amorphous In-Ga-Zn oxide (In:Ga:Zn = 1:4:1), O atom (bonded to 3 In at 2.03 to 2.22 Å), defect-free, quenched sample 4 / HSE06 on r²SCAN geometries (remark: such values missed their lab check; a learned potential made the glass) / ¹⁷O quadrupole coupling constant (C_Q): 4.05 MHz
Pd at an W site in a-W64B20N16, averaged over sites / RPBE on r²SCAN geometries (remark: not checked against measurements; a learned potential made the glass) / substitution energy with bulk Pd and bulk W as reference states: 0.46 eV
PdSi [Pnma, #62], unsupported 1.23-nm-thick nanosheet with (001) faces, made, 16-atomic-layer slab, Si-terminated on both sides, unrelaxed spacing of 0.73 Å to the subsurface Pd layer, T = 300 K, transport along [010], projected onto atomic spheres / r²SCAN / fraction of the ballistic conductance carried by layer 1 from the top (Si): 7.1 % / fraction of the ballistic conductance carried by layer 2 from the top (Pd): 10.7 % / fraction of the ballistic conductance carried by layer 3 from the top (Pd): 8.4 % / fraction of the ballistic conductance carried by layer 4 from the top (Si): 3.3 % / fraction of the ballistic conductance carried by layer 5 from the top (Si): 2.7 % / fraction of the ballistic conductance carried by layer 6 from the top (Pd): 7.5 %
hexagonal La2O3, strontium–zirconium complex (SrLa–ZrLa), charge 0, atom: Zr with 5 O at 2.04 to 2.20 Å, part of the defect / HSE06 ΔSCF on r²SCAN geometries (remark: such values missed their lab check, which had only other elements) / ΔE_B(Zr 3d) relative to Zr_La (q = +1): -0.24 eV
anatase TiO2 with 1 Gd for Ti and 1 Ta for Ti in 16 formula units, lowest arrangement found, stress-free, space group P1, the ideal anatase cell's axes a ≤ b / PBEsol on r²SCAN+rVV10 geometries (remark: not checked against measurements) / average Born effective charge of Ti along the a axis: 6.26 e / average Born effective charge of Ti along the b axis: 6.32 e / mean titanium Born dynamical charge along c: 5.47 e / average Born effective charge of Gd along the a axis: 4.40 e / average Born effective charge of Gd along the b axis: 4.39 e / mean gadolinium Born dynamical charge along c: 4.27 e
monoclinic HfO2(-111) ALD starting surface with 2.3 terminal hydroxyls and 2.3 bridging hydroxyls (OH) per nm², reaction Fe(CO)5 → Fe(CO)4* + CO (neutral ligand's displacement), 1.31 nm² surface cell / transition-state theory on HSE06-D3(BJ)//r²SCAN+rVV10 (remark: not checked against measurements) / log10(rate/s⁻¹) per free site from the gas at 1 Torr, 100 °C: -6.5 / log10(rate/s⁻¹) per free site from the gas at 1 Torr, 200 °C: -5.1 / log10(rate/s⁻¹) per free site from the gas at 1 Torr, 300 °C: -4.1 / log10(rate/s⁻¹) per free site from the gas at 1 Torr, 400 °C: -3.4 / base-10 logarithm of the rate constant (s⁻¹) at 100 °C, with the adsorbed state as the initial state: -5.3 / base-10 logarithm of the rate constant (s⁻¹) at 200 °C, with the adsorbed state as the initial state: -1.4
4H-SiC [P63mc], C on Si's site next to Mg on Si's site, 4H polytype, charge -1, spin 1/2, on the quasi-cubic site of Si and the quasi-cubic site of Si, about C1 symmetry, nucleus: C with 1 C at 1.67 Å and 3 Si at 1.92 to 1.94 Å, 2.5 Å from the atom with the most spin / HSE / ¹³C hyperfine tensor eigenvalue with the smallest absolute value: 30.7 MHz / intermediate-magnitude principal value of the ¹³C hyperfine tensor: 30.9 MHz / principal ¹³C hyperfine coupling constant of largest magnitude: 54.2 MHz / core-polarization correction to the ¹³C Fermi-contact hyperfine coupling: -7.68 MHz
subsurface interstitial F under the Si-terminated NiSi2(111) surface, the most weakly bound atom of an adsorbed layer of 9.8 F atoms/nm² (5 per cell), with the others left on the surface, most stable site up to 2.58 Å deep / rev-vdW-DF2 / smallest of the three fluorine vibration frequencies in the rigid-lattice approximation: 148 cm⁻¹ / intermediate frequency among the three frozen-host vibrational modes of the fluorine atom: 247 cm⁻¹ / largest of the three fluorine vibration frequencies in the rigid-lattice approximation: 499 cm⁻¹
Si, platinum–selenium complex (PtSi–SeSi), total magnetization (μB): 1 for q = +1, 2 for q = 0 / DD-r²SCAN (remark: the spin is unsure) / ΔQ in the one-dimensional configuration coordinate diagram (+1/0): 1.56 amu^½ Å / maximum ionic displacement between the +1 and 0 charge states: 0.09 Å
adsorbate-free β-Ga2O3(010), surface Ga atom (bonded to 3 O, and to N of the adsorbate; level with the adsorbate-free surface's top heavy atom; one of 2 alike) beside the adsorbed product of the step Hf(NMe2)4 → Hf(NMe2)3* + NMe2*, coverage 0.73 × 10¹⁴ cm⁻² / r²SCAN ΔSCF on r²SCAN+rVV10 geometries (remark: its lab check passed, but had no case like this; the surface is metastable, as it has a lower form; the product may have lower forms) / XPS chemical shift of Ga 2p3/2 from the substrate component: -0.35 eV / initial-state Ga 2p3/2 chemical shift referenced to the substrate signal: -0.22 eV / screening component of the substrate-referenced gallium 2p3/2 binding-energy shift: -0.13 eV
(0001)-oriented wurtzite Al0.75Y0.25N between short-circuited nitrogen-terminated HfN(111) electrodes, 8 cation planes in the film, cation-ordered with zigzag chains of the minority species, lattice mismatch taken up by straining the rock-salt HfN, sharp-interface monodomain model / PBEsol on r²SCAN+rVV10 geometries (remark: the same calculation in HSE06 missed its lab check; an electrode reconstructed) / Schottky barrier for electrons Φ_Bn (P away from the contact): 2.13 eV / electron injection barrier at the electrode to which the polarization points: 1.41 eV / hole Schottky barrier height with polarization pointing away from the interface: 0.64 eV / hole barrier Φ_h at the interface with positive bound polarization charge: 1.36 eV
gaseous SiCl2(NMe3), name: dichloro(trimethylamine)silicon / binary-encounter-Bethe (BEB) theory on G0W0 levels//ωB97X-D3(BJ) (remark: this method missed its lab check) / peak value of the total electron ionisation cross-section Q_ion: 22.1 Å²
first transition state in the aqueous cleavage of the Si-O bond of SiF3-OSi(OH)3 (a cluster model of SiO2) by water (helped by acetic acid), 3 further explicit waters, etchant at 1 mol/L, associative path; at this point: Si-O forms / B3LYP-D4/C-PCM / Si-O bond distance (bond to the leaving group): 1.594 Å / imaginary frequency magnitude: 141 cm⁻¹ / incipient Si–O bond length: 2.261 Å / angle between the forming bond and the leaving-group bond: 84 °
C-on-O substitutional defect near the amorphous HfO2/amorphous InGaZnO4 heterointerface, a-InGaZnO4 side of interface 2, d = 1.0 Å / HISS (remark: one site in one model; the glass itself may hold the carrier; includes a wider rearrangement of the stack; the same calculation in HSE06 missed its lab check) / (+6/+4) charge transition level above the VBM of amorphous InGaZnO4: 3.42 eV
(110) surface of ZnF2 with one extra ZnF2 unit, ligand transfer F* + SiHCl(CH3)2 → Cl* + SiHF(CH3)2, which hands Cl to the added Zn atom (originally bonded to 5 F), 1.65 nm² surface cell / transition-state theory on rev-vdW-DF2//r²SCAN+rVV10 (remark: r2SCAN+rVV10 missed its lab check on barriers) / base-10 logarithm of the forward rate constant in s⁻¹ at 150 °C, with the adsorbed state as the initial state: 6.4 / base-10 logarithm of the forward rate constant in s⁻¹ at 250 °C, with the adsorbed state as the initial state: 7.6 / base-10 logarithm of the forward rate constant in s⁻¹ at 350 °C, with the adsorbed state as the initial state: 8.5
non-polar orthorhombic HfO2 (space group Pbcn) co-doped with 3.12 cat.% Ba and 6.25 cat.% Nb, zero stress, one Hf29Nb2BaO64 special quasirandom structure (SQS) / r²SCAN+rVV10 (remark: not checked against measurements) / shortest pseudocubic lattice parameter: 4.921 Å / intermediate pseudo-cubic cell parameter: 5.204 Å / max(a_pc, b_pc, c_pc): 5.704 Å